BLYP+D3 run on rhombohedral CaZnO₂ (112̄0) surface [R3̄m, No. 166], 8.0 Å thick finished: ionization potential (IP) = 3.3 eV